Simulation summary

bilayer of WSiGeN4 (N-Si-N-W-N-Ge-N from the bottom) on WSi2N4 with its upper layer shifted 5/6 of the cell's long diagonal from AbBcBbA AcCbCcA stacking, sites lettered from the bottom, anions in capitals, strained to a common lattice, AbBcBbA BaAcAaB is at 1/3 / r²SCAN+rVV10 (remark: not checked against measurements) / energy relative to AbBcBbA BaAcAaB stacking 65.73 meV per unit cell / interlayer spacing between the facing atomic planes 3.296 Å / electrostatic potential step (vacuum above minus below) -552.8 mV
bilayer of WSiGeN4 (N-Ge-N-W-N-Si-N from the bottom) on WSiGeN4 (N-Si-N-W-N-Ge-N from the bottom) midway between AbBcBbA BaAcAaB and AbBcBbA CbBaBbC stacking, stacking listed bottom to top, anions in uppercase / rev-vdW-DF2 (remark: not checked against measurements) / energy relative to AbBcBbA BaAcAaB stacking 27.80 meV per unit cell / interlayer spacing between the facing atomic planes 2.998 Å